crystal & symmetry & system & method & remark & result \\
\hline
Sn2Si3C4Ge & Imm2 & - & r2SCAN+SOC & doubtful: it includes the strain energy of another functional's geometry & formation energy 0.3 eV/atom \\
Na4InBr5 & - & (100) film, about 14 Å thick ({310} on the underlying cubic axes), with Ag for the outermost Na & vdW-DF3-opt2 & - & ionization energy 4.9 eV \\
Ba₃Bi₄Sc₂ & No. 12 & - & HSE06 & - & computed widest gap near the Fermi level 0.789 eV; computed gap between filled and empty levels 0.789 eV \\
MgPd₄Pt(0 1 0) surface & No. 65 & film thickness 17.4 Å & HISS & - & computed band gap 0.0 eV \\
Mo₂P₄TaW(112̄0) surface & No. 156 & film thickness 6.4 Å & PBEsol & - & surface energy 2.7 J/m2 \\
HgMg₂Te₄Zn(112̄0) surface & No. 156 & film thickness 6.7 Å & HSEsol & - & computed smallest direct gap 2.579 eV \\
Ba2RuAlO6 & R-3m & neutral Ru-on-Al antisite (site 2 of 2), 40-atom cell & HSE06 & not the ground state; doubtful & computed widest gap near the Fermi level 0.922 eV \\
Sr2Cu & I4/mmm & - & r2SCAN+D3(BJ) & - & formation energy 0.1 eV/atom \\
AuMgPdPt & No. 47 & neutral Pd antisite on the Pt site, vs. pure elements, 32 atoms/cell & MACE-MPA-0 (machine-learned potential) & - & formation energy 0.0 eV \\
CuPdSr₃(1 0 0) surface & No. 11 & film thickness 14.1 Å & PBEsol & - & work function 3.1 eV \\
As₂In₆PSb₃ & No. 8 & neutral In vacancy (site 4 of 6), vs. pure elements, 24 atoms/cell & MACE-MPA-0 (machine-learned potential) & - & formation energy 1.9 eV \\
Ge₃Pt₄TaY₂ & No. 21 & Bi-on-Ge substitution (5-fold site), 1/9 substitution & PBEsol & - & lattice constant a 5.992 Å; lattice constant b 5.801 Å; lattice constant c 10.86 Å; mean distance from the doped site to its 5 nearest neighbours 2.737 Å; change in volume per atom 2.727 % \\